When a Sr$_2$CdO$_3$(10$\bar{1}$0) slab [P$\bar{3}$m1] (6.1 Å thick) is calculated with r2SCAN (remark: doubtful: the cells may differ in a second way, such as a distortion that only some of them made, so their differences needn't come from the stated change), the electron affinity is 2.55 eV.

When a neutral Sn monovacancy (next to 3 In, 4 Ni and 2 Rh) in RhNi$_5$In$_3$Sn$_3$ [Pmm2] (pure-element reservoirs, 24-atom supercell) is calculated with r²SCAN+rVV10 (remark: doubtful: it includes the strain energy of another functional's geometry), the ΔE$_f$ is 2.22 eV.

We ran TM on a neutral Te antisite on the Hg site in CsRbHgTe [F$\bar{4}$3m] (pure-element reservoirs, 32-atom supercell) (remark: doubtful: it includes the strain energy of another functional's geometry) and found that its ΔE$_f$ is 0.67 eV.

We ran r²SCAN+D3(BJ)-ATM on a neutral Zr interstitial in Zr3Ge [P1] (32-atom cell) and found that its DOS near E$_F$ (about ±0.4 eV) is 0.849 states/eV per atom.

We ran HSE06 on Ti$_{10}$Sn$_7$ [P$\bar{3}$1m] (remark: doubtful: it includes the strain energy of another functional's geometry) and found that its formation energy is -0.39 eV atom⁻¹.

We ran r2SCAN on a Zr$_3$W$_3$N$_4$(100) slab [C2] (3.9 Å thick) and found that its surface formation energy is 2.17 J/m2.

We ran PBEsol on TiNi$_5$ [F$\bar{4}$3m] and found that its DOS near E$_F$ (about ±0.4 eV) is 1.326 states/eV per atom, its Voigt–Reuss–Hill shear modulus is 108.3 GPa, its E$_{Hill}$ is 278.5 GPa, its C11 is 342.5 GPa, its C12 is 153.8 GPa and its C44 is 118.8 GPa.

When a slab cut parallel to the (10$\bar{1}$0) plane of Ti$_4$Nb$_3$Pt$_2$ (film thickness ~8 Å, plane indexed on the ordered lattice) is calculated with PBEsol, the a is 4.423 Å, the b is 8.398 Å, the mean nearest-neighbor separation is 2.599 Å and the thickness t measured between outermost atomic centres is 6.217 Å.

When a CaPd$_4$Bi$_2$(100) slab [P4$_2$/mnm] (4.0 Å thick) is calculated with r2SCAN, the surface formation energy is 0.98 J/m2.

When a VNbCSn(11$\bar{2}$0) slab [P$\bar{6}$m2] (7.9 Å thick) is calculated with r²SCAN+D3(BJ)-ATM, the vacuum work function is 3.98 eV.

When PtNi$_3$Ge$_4$ [Pm] is calculated with PBEsol, the DOS near E$_F$ (about ±0.4 eV) is 0.325 states/eV per atom, the Voigt–Reuss–Hill shear modulus is 69.24 GPa, the E$_{Hill}$ is 181.1 GPa and the polycrystalline Poisson's ratio ν (Hill average) is 0.308.

We ran PBEsol+DMFT on a neutral Ge monovacancy in IrNi$_2$Ge [P4/mmm] (32-site supercell) and found that its long-time d-shell moment in the paramagnet (maximum over sites) is 0.193 Bohr magnetons and its largest instantaneous d-shell magnetic moment is 1.043 Bohr magnetons.

When a neutral Tl vacancy (site 2 of 2) in ScTl2BiSe4 [P2/m] (32-atom cell) is calculated with r2SCAN, the computed widest band gap in the vicinity of the Fermi level is 1.078 eV and the computed energy of the lowest unoccupied state relative to the highest occupied state is 0.000 eV.

We ran HSE06 on a neutral Zr-on-Hf antisite (next to 4 C and 2 N) in Hf5ZrC3N3 [Amm2] (24-atom cell) and found that its DOS near E$_F$ (about ±0.4 eV) is 0.181 states/eV per atom.

When a Fe substitutional on Cu in LiCu$_2$Si [Fm$\bar{3}$m] (substitution level 1/16) is calculated with r2SCAN, the DOS near E$_F$ (about ±0.4 eV) is 0.226 states/eV per atom, the spin polarization P close to the Fermi level is -5.33 % and the maximum local spin moment is 2.397 Bohr magnetons.

When a neutral P monovacancy (site 5 of 7) in Ga$_6$Al$_2$NP$_7$ [Pm] (pure-element reservoirs, 32-atom supercell) is calculated with r²SCAN+D4, the ΔE$_f$ is 3.56 eV.